We ran r2SCAN+rVV10 on the reaction Sr-O + NH3 → Sr-NH2 + H-O of one molecule with one Sr-O bond in non-crystalline SrTiO3 (at one 2.79 Å bond picked as typical, with the attacked Sr bonded to 8 O, and the leaving O to 3 Ti and 2 Sr at angles of 75°, 83°, 88° and 161° to the bond, in the product) (remark: a learned potential made the glass; other bonds change too; the attacked bond doesn't fully break) and found that its Bader charge of the attacked Sr is 1.61 e, its Bader charge of the leaving O is -1.36 e, its Bader charge of the molecule's N is -1.48 e and its Bader charge of the transferred H is 0.61 e.